Sn1 Ti3 (Pm3̄m), -1.2% biaxial strain in the (110) plane
functional: HSE06
atomic volume: 17.5 A^3/atom

Cd5SSe3Te (I4mm)
functional: PBEsol
E_f: -0.41 eV atom⁻¹